First-principles data

| Crystal | System | Functional | Remark | Initial-state O 1s core-level binding energy shift relative to the O average in the defect-free film [eV] | Change in the atom's initial-state O 1s binding energy on introducing the defect [eV] |
|---|---|---|---|---|---|
| melt-quenched amorphous InGaZnO<sub>4</sub> (quench rate 270 K/ps) | O atom (bonded to 2 In and 1 Zn; 3.45 Å from the defect) at an O vacancy holding one H (charge -1; as H on metal; the missing O was bonded to 1 In and 3 Zn; nearest metals In at 1.6 Å, In at 1.8 Å, Zn at 2.0 Å, Zn at 3.6 Å and In at 3.9 Å) | r2SCAN | not checked against measurements; a learned potential made the glass; metals trap two of the electrons, and in HSE06 such forms are almost never as stable as charge +1; includes a lasting rearrangement of the glass; without the cell's charged background, about 0.2 eV higher per unit of positive charge; with the core hole its sign may differ | -0.08 | 0.11 |
| amorphous In-Ga-Zn oxide (In:Ga:Zn = 3:1:1) | O atom (bonded to 2 Ga and 1 Zn; to 1 In, 2 Ga and 1 Zn without the defect; 3.78 Å from the defect) at interstitial H (charge +1; as a hydroxyl; nearest metals In at 2.6 Å, In at 2.7 Å, In at 2.8 Å, Ga at 2.8 Å and In at 3.0 Å) | r2SCAN | not checked against measurements; a learned potential made the glass; without the cell's charged background, about 0.2 eV higher per unit of positive charge; with the core hole its sign may differ | 0.84 | -0.10 |
| amorphous In-Zn oxide (In:Zn = 1:1) | O atom (bonded to 4 In; 2.86 Å from the defect) at interstitial H (charge -1; as H on metal; nearest metals In at 1.8 Å, Zn at 2.3 Å, Zn at 2.7 Å, Zn at 2.9 Å and Zn at 3.0 Å) | r2SCAN | not checked against measurements; a learned potential made the glass; usually not the lowest form at this charge; includes a lasting rearrangement of the glass; without the cell's charged background, about 0.2 eV higher per unit of positive charge; with the core hole its sign may differ | -0.21 | -0.10 |
| amorphous mixed oxide of indium, gallium and zinc in the atomic proportions 5:1:6 | O atom (bonded to 3 In and 1 Zn; 2.50 Å from the defect) at an O vacancy holding two H (charge 0; as two H on metals; the missing O was bonded to 1 In and 3 Zn; nearest metals Zn at 1.9 Å, Zn at 1.9 Å, In at 2.1 Å, Zn at 2.2 Å and In at 3.6 Å) | r2SCAN | not checked against measurements; a learned potential made the glass; with the core hole its sign may differ | -0.07 | -0.21 |
| amorphous mixed oxide of indium, gallium and zinc in the atomic proportions 1:3:2 | O atom (bonded to 1 Ga and 2 Zn; 2.40 Å from the defect) at interstitial H (charge -1; as H on metal; nearest metals Zn at 1.8 Å, In at 1.8 Å, Ga at 2.6 Å, Zn at 2.9 Å and Zn at 3.0 Å) | r2SCAN | not checked against measurements; a learned potential made the glass; usually not the lowest form at this charge; without the cell's charged background, about 0.2 eV higher per unit of positive charge; with the core hole its sign may differ | -0.55 | -0.13 |